Calculated properties

* hexagonal boron nitride, interstitial gold, μ_i = μ_i(pure element) for every species: HSE06 (remark: a lower state may be missing; not checked against measurements) midgap formation energy 4.91 eV, most stable charge state with the Fermi level at midgap 1 e, formation energy in the +1 charge state with the Fermi level at the valence band maximum 2.16 eV, formation energy in the 0 charge state with the Fermi level at the valence band maximum 5.55 eV, formation energy in the -1 charge state with the Fermi level at the valence band maximum 9.20 eV
* zinc-blende InP in F-43m, Zr on In's site, with the pure elements as reservoirs: HSE06 (remark: a hybrid suits this metal reservoir poorly; not checked against measurements) midgap formation energy -0.65 eV, most stable charge state with the Fermi level at midgap 1 e, formation energy in the +1 charge state with the Fermi level at the valence band maximum -1.35 eV, formation energy in the 0 charge state with the Fermi level at the valence band maximum 0.01 eV